At the rev-vdW-DF2//r²SCAN+rVV10 level, the reaction AsH3(g) → AsH2* + H* (dissociative adsorption) at the two atoms of the upper terrace's last dimer (bare Si and bare Si) on clean Si(001)-(2×1) with rebonded SB steps (in-plane supercell area 4.73 nm²) (remark: not checked against measurements; the steps were kept buckled, though a level form with spins is lower in some methods) shows an adsorption energy of the reactant before it reacts (negative values mean binding) of -0.69 eV and a reaction energy from separated reactants to product of -2.16 eV.

According to HSE06-D3(BJ)//r²SCAN+rVV10 with a CCSD(T) cluster correction, the etch step (*O)4Si + H2O(g) → (*O)3Si(OH) + *OH (H2O breaking the Si-O back bond) on bare α-quartz SiO2(0001), closed by siloxane bridges (A_cell = 1.44 nm²) (remark: not checked against measurements) has a ΔE_ads prior to reaction (< 0 when bound) of -0.18 eV and a product energy relative to the separated reactants of 1.93 eV.